{"formula": "wurtzite MgTe", "case": "(0001) in-plane biaxial strain of +2.4%", "xc": "PBEsol", "unit cell dimension a [Å]": 4.672, "cell length c [Å]": 7.244, "mass per unit volume [g/cm^3]": 3.685, "average distance from each atom to its closest neighbor [Å]": 2.801, "d_min(Mg–first shell) [Å]": 2.801, "longest Mg–X distance (X = first-shell neighbor) [Å]": 2.819, "experimental value": "unstrained MgTe (wurtzite, P63mc): a = 4.53, c = 7.406 Å (300 K), density = 3.86 g/cm³ (calculated density)"}
{"formula": "hexagonal CoPd", "sg": "P-6m2, no. 187", "case": "same cell size and shape as CoFe", "xc": "PBEsol", "total magnetic moment per atom [μB/atom]": 1.02, "experimental value": "unstrained CoPd (Fm-3m): saturation moment per atom = 1.16 μB (extrapolated to 0 K and infinite field, magnetic induction)"}
{"formula": "monoclinic Ba4TiSnO8", "sg": "C2/m, no. 12", "xc": "SevenNet-0 (machine-learned potential)", "remark": "without LO-TO splitting", "ω_max(Γ) [cm-1]": 634}
{"formula": "SnSiO4", "sg": "F-43m", "xc": "SCAN", "remark": "doubtful", "direction-averaged hole mass m_h (harmonic mean) [m_0]": 2.598}
{"formula": "trigonal GeSi5C5Sn", "sg": "P3m1, no. 156", "xc": "TPSS", "electronic DOS in a window of about ±0.4 eV centered on the Fermi energy [states/eV per atom]": 0.142}
{"formula": "AlNbAs2Br2", "case": "sheet, +0.8% biaxial strain in its plane", "xc": "HSE06@PBE", "computed band gap E_g [eV]": 1.13}
{"formula": "tetragonal Cs3CdBr5", "sg": "I4/mcm, no. 140", "xc": "LDA", "conduction-band effective mass [m_0]": 0.40}
{"formula": "hexagonal HfN", "sg": "P63/mmc, no. 194", "case": "uniaxially strained by +1.6% along [0001], zero transverse strain", "xc": "r2SCAN", "wavenumber of the lowest-lying optical phonon at the Brillouin zone centre (negative if imaginary) [cm-1]": 134.8}
{"formula": "Sn4PbGeSe6", "sg": "C2/m", "xc": "r2SCAN", "mean atomic volume [Å³/atom]": 26.9}
{"formula": "orthorhombic HfZr2MoO8", "sg": "Pmm2, no. 25", "xc": "PBE", "mean atomic volume [Å³/atom]": 11.0}
{"formula": "trigonal Ga3PAsSb", "sg": "P3m1, no. 156", "xc": "PET-OMAD-S (machine-learned potential)", "formation enthalpy [eV/atom]": -0.23}
{"formula": "tetragonal BaTiO3", "sg": "P4mm", "case": "+2.4% uniaxial strain along [110], other dimensions held", "xc": "rigid-ion Morse (force field)", "remark": "doubtful", "strain energy E_s [meV per atom]": 6.747, "uniaxial stress σ (positive in tension) [GPa]": 6.834}